PtSe2 (platinum(IV) selenide), two-dimensional (2D) nanosheet, +0.75% equibiaxial in-plane strain by PBEsol+SOC => VBM depth below vacuum 5.58 eV
W3Se5Te, two-dimensional (2D) nanosheet by PBEsol (remark: doubtful) => VBM depth below vacuum 4.91 eV
TiS2 (titanium disulphide), two-dimensional (2D) nanosheet by HSE06 => VBM depth below vacuum 5.91 eV
Hf2Se3S, sheet, -0.8% uniaxial strain along a shortest lattice vector by PBE0@PBE => VBM depth below vacuum 6.31 eV
BN, sheet by r²SCAN => VBM depth below vacuum 6.03 eV
ordered Sn0.5Ge0.5Se2, two-dimensional (2D) nanosheet by HSE06@PBE => VBM depth below vacuum 6.14 eV
CoNiBr4, sheet, +2.25% biaxial strain in its plane by LDA+U => VBM depth below vacuum 7.13 eV
ZrSSe, sheet by PBEsol (remark: doubtful) => VBM depth below vacuum 5.75 eV